DFT results

When Al2S3 (space group C2/m) is calculated with r2SCAN, the closest interatomic contact involving aluminum is 2.225 Å.